Calculated properties

crystal	symmetry	theory	result
CrK4O5	I4	r2SCAN meta-GGA	electron density of states mass 33 m_e; effective density of conduction states at 300 K 4.9e+21 per cm³; distance to the next conduction band 0.34 eV; hole density of states mass 42 m_e; effective density of valence states at 300 K 6.9e+21 per cm³; distance to the next valence band 0.72 eV
AlF6Fr3	Fm-3m	r2SCAN meta-GGA	electron density of states mass 0.37 m_e; effective density of conduction states at 300 K 5.7e+18 per cm³; distance to the next conduction band 1.46 eV; distance to the next valence band 0.00 eV
C4H4BaO6	P212121	r2SCAN+rVV10	electron density of states mass 7.8 m_e; effective density of conduction states at 300 K 5.5e+20 per cm³; distance to the next conduction band 0.00 eV; hole mass 9.5 m_e; hole density of states mass 12 m_e; effective density of valence states at 300 K 1.1e+21 per cm³
AcCsMnS4	P21/m	r2SCAN+rVV10	electron density of states mass 11 m_e; effective density of conduction states at 300 K 8.9e+20 per cm³; distance to the next conduction band of its spin 0.00 eV; hole mass 12 m_e; hole density of states mass 9.0 m_e; effective density of valence states at 300 K 6.8e+20 per cm³
PbO-type iron(II) selenide	-	r2SCAN+rVV10	electron density of states mass 5.8 m_e; effective density of conduction states at 300 K 3.5e+20 per cm³; distance to the next conduction band of its spin 0.02 eV; hole mass 1.9 m_e; hole density of states mass 3.5 m_e; effective density of valence states at 300 K 1.7e+20 per cm³
Hg3Se4Tl2	C2/c	r2SCAN+rVV10	electron density of states mass 0.22 m_e; effective density of conduction states at 300 K 2.6e+18 per cm³; distance to the next conduction band 0.88 eV; hole mass 1.0 m_e; hole density of states mass 3.2 m_e; effective density of valence states at 300 K 1.4e+20 per cm³
AcC2N4Na	I422	r2SCAN meta-GGA	electron density of states mass 1.4 m_e; effective density of conduction states at 300 K 4e+19 per cm³; distance to the next conduction band 1.01 eV; hole mass 1.3 m_e; hole density of states mass 3.1 m_e; effective density of valence states at 300 K 1.4e+20 per cm³
Cl6KUV	P-31c	r2SCAN+U+rVV10	electron density of states mass 11 m_e; effective density of conduction states at 300 K 9.7e+20 per cm³; distance to the next conduction band of its spin 0.00 eV; distance to the conduction bottom of the other spin 0.57 eV; hole density of states mass 38 m_e; effective density of valence states at 300 K 5.8e+21 per cm³